gas-phase oxygen transfer Ru(cymene) + N2O → RuO(cymene) + N2, cymene: p-cymene by ωB97X-D3(BJ) → d(Ru–O) of the new bond in the first product 1.71 Å, MBO of the newly formed Ru–O bond in product 1 1.81, partial atomic charge (Hirshfeld) on Ru in product 1 0.34 e